Calculated properties

rhombohedral Sc2In2AlN5 (R-3m) was studied in SOGGA, where its m_e* equals 0.43 m0. monoclinic ordered InSe0.25S0.75 (Pm) was studied in MS-B86bl, where its m_e* equals 0.16 m0. rhombohedral SrLaNS (R3m) was studied in MGGAC, where its m_e* equals 0.57 m0. monoclinic Cd2Si2P3Sb (C2) was studied in GGA-PBEsol, where its m_e* equals 0.19 m0.